DFT results

| compound | symmetry | system | theory | remark | defect formation energy [eV] |
|---|---|---|---|---|---|
| Ge$_{15}$C | #1 | neutral germanium vacancy (V$_{\mathrm{Ge}}$) (site 2 of 15), 32-atom cell, Ge-rich growth conditions | DFT-r2SCAN | - | 2.87 |
| NiAu4Cu3 | Pmmm | neutral Ni vacancy, 32-atom cell, from the pure elements | DFT-r2SCAN | - | 0.09 |
| Hg$_3$Zn$_4$S$_7$ | #119 | neutral mercury vacancy (V$_{\mathrm{Hg}}$) (site 1 of 2), 28-atom supercell, referenced to the pure elements | DFT-r2SCAN | - | 2.92 |
| Ga$_7$N$_3$As$_4$ | #146 | neutral gallium vacancy (V$_{\mathrm{Ga}}$) (site 1 of 3), 42-atom supercell, referenced to the pure elements | DFT-PBEsol | doubtful | 2.38 |
| Rb$_2$CdCl$_2$Br$_2$ | #139 | neutral bromine vacancy (V$_{\mathrm{Br}}$), 35-atom supercell, referenced to the pure elements | MACE-MPA-0 (machine-learned potential) | - | 1.91 |
| Cd2SeTe | Pmm2 | neutral Cd vacancy (site 5 of 6), 24-atom cell, from the pure elements | rev-vdW-DF2 | doubtful: it includes the strain energy of another functional's geometry | 2.32 |
| CuGaAl | P4/nmm | neutral Ga vacancy, 24-atom cell, from the pure elements | DFT-HSE06 | doubtful: it includes the strain energy of another functional's geometry | 1.50 |
| In2S5 | Cc | neutral S interstitial, 28-atom cell, In-rich | DFT-r2SCAN | - | 2.16 |